DFT results

SiI(CH3)3/Mo(110)
functional: detailed balance with unit sticking on rev-vdW-DF2
remark: this method missed its lab check on binding energies
log10 of the desorption rate constant in s⁻¹ (200 °C): 4.7
log10 of the desorption rate constant in s⁻¹ (300 °C): 6.6
log10 of the desorption rate constant in s⁻¹ (400 °C): 7.9